Simulation summary

formula  symmetry  functional  result
Ga₂ZnAu₂La  P-3m1, #164  DFT (r2SCAN)  electrons per atom (filled shells, La 5d) 2.2; band centre from the Fermi level (filled shells, La 5d) -2.29 eV; electrons per atom (filled shells, La 4f) 0.1; band centre from the Fermi level (filled shells, La 4f) -1.75 eV; electrons per atom (filled shells, Au 5d) 9.6; band centre from the Fermi level (filled shells, Au 5d) -5.22 eV
Ru₅Zr₂GeSi₂  P4/mbm, #127  DFT (r2SCAN)  electrons per atom (filled shells, Zr 4d) 2.9; band centre from the Fermi level (filled shells, Zr 4d) -2.77 eV; electrons per atom (filled shells, Ru 4d) 7.5; band centre from the Fermi level (filled shells, Ru 4d) -2.87 eV; electrons per atom (filled shells, Ge 4s) 1.3; band centre from the Fermi level (filled shells, Ge 4s) -9.71 eV
NiLa₂Si  Amm2, #38  DFT (r2SCAN)  electrons per atom (filled shells, La 5d) 2.3; band centre from the Fermi level (filled shells, La 5d) -1.68 eV; electrons per atom (filled shells, La 4f) 0.2; band centre from the Fermi level (filled shells, La 4f) -1.26 eV; electrons per atom (filled shells, Ni 3d) 8.9; band centre from the Fermi level (filled shells, Ni 3d) -1.81 eV
MgRb₂Br₄  P2₁/m, #11  r2SCAN+rVV10  electrons per atom (filled shells, Rb 4p) 6.0; band centre from the valence band top (filled shells, Rb 4p) -9.08 eV; electrons per atom (filled shells, Br 4p) 5.7; band centre from the valence band top (filled shells, Br 4p) -1.00 eV
ordered W₀.₅Mo₀.₅Se₁.₅S₀.₅  P3m1, #156  r2SCAN+rVV10  electrons per atom (filled shells, W 5d) 5.0; band centre from the valence band top (filled shells, W 5d) -3.11 eV; electrons per atom (filled shells, Mo 4d) 5.2; band centre from the valence band top (filled shells, Mo 4d) -3.45 eV; electrons per atom (filled shells, Se 4p) 4.2; band centre from the valence band top (filled shells, Se 4p) -3.61 eV
PtY₂Ge₃  Fmmm, #69  DFT (r2SCAN)  electrons per atom (filled shells, Ge 4p) 3.0; band centre from the Fermi level (filled shells, Ge 4p) -3.84 eV
ZnCuNiMn  F-43m, #216  DFT (r2SCAN)  electrons per atom (filled shells, Zn 3d) 10; band centre from the Fermi level (filled shells, Zn 3d) -7.44 eV
SnTiTe₂  R-3m, #166  r2SCAN+rVV10  electrons per atom (filled shells, Ti 3d) 2.9; band centre from the Fermi level (filled shells, Ti 3d) -2.26 eV; electrons per atom (filled shells, Sn 5s) 1.8; band centre from the Fermi level (filled shells, Sn 5s) -6.57 eV; electrons per atom (filled shells, Sn 5p) 2.1; band centre from the Fermi level (filled shells, Sn 5p) -2.51 eV